First-principles data

r2SCAN run on MnRhH2 (R-3m, No. 166) finished: formation energy per atom = -0.14 eV/atom